rev-vdW-DF2 run on Al(CH2CHCH2)I2 adsorbed on Al/Co-terminated CoAl(110) (remark: an adsorbate has partly split; close to its periodic image, so may depend on the cell's size; some starts fell apart, so it may be short-lived) finished: shortest bond from adsorbate Al to surface Co = 2.37 Å, shortest bond from adsorbate Al to surface Al = 2.54 Å, shortest bond from adsorbate C to surface Co = 2.01 Å, shortest bond from adsorbate C to surface Al = 2.43 Å, shortest bond from adsorbate H to surface Co = 1.77 Å, shortest bond from adsorbate I to surface Co = 2.62 Å